{"compound": "low-density amorphous InGaZnO4 (5.24 g/cm³)", "system": "In atom (bonded to 5 O and 1 H; to 5 O without the defect; 1.90 Å from the defect) at interstitial H (charge -1; as H on metal; nearest metals Zn at 1.8 Å, In at 1.9 Å, Zn at 2.7 Å, Ga at 2.7 Å and In at 2.8 Å)", "method": "DFT (r2SCAN)", "remark": "such values missed their lab check, which had only other elements; a learned potential made the glass; usually not the lowest form at this charge; includes a lasting rearrangement of the glass; the sign means little, as η is near 1", "quadrupole coupling C_Q of ¹¹⁵In [MHz]": 183, "field-gradient asymmetry η": 0.91}